Simulation summary

Li2InRhO4 [P2/m] by r²SCAN → main component Vzz of the EFG tensor at In 3.97 ×10²¹ V/m², EFG asymmetry parameter η at the In site 0.09, size of the In NMR quadrupolar coupling CQ 74.0 MHz, highest nuclear quadrupole resonance frequency of indium 12.3 MHz, main component Vzz of the EFG tensor at Rh -2.64 ×10²¹ V/m², EFG asymmetry parameter η at the Rh site 0.05
C11H20PPd [P-1] by r2SCAN+rVV10 → 1s orbital population per H atom (occupied states) 0.7, normalized first moment of the occupied H 1s projected density of states about the VBM -6.21 eV
Ni9PtGe2 [P4/mmm] by r²SCAN → partial DOS of Ni 3d states at EF per eV and Ni atom 1.25, partial DOS of Pt 5d states at EF per eV and Pt atom 1.32, partial DOS of Ge 4s states at EF per eV and Ge atom 0.051, partial DOS of Ge 4p states at EF per eV and Ge atom 0.18
Sr2ZnReO6 [P21/c] by r²SCAN → ΔEf -2.40 eV per atom
Ca3FeAlSi3O12 [Ia-3] by r2SCAN+U → VB1–VB2 splitting in the spin channel of the VBM 0.00 eV
Ru2CuZn [P4mm] by r²SCAN → ΔEf 0.00 eV per atom
Rb7O2Cl3 [I4/mmm] by r2SCAN+rVV10 → valence-band separation Ev1 − Ev2 0.00 eV
Fr3Ca2I2Cl5 [I4/mmm] by r2SCAN+rVV10 → valence-band separation Ev1 − Ev2 0.00 eV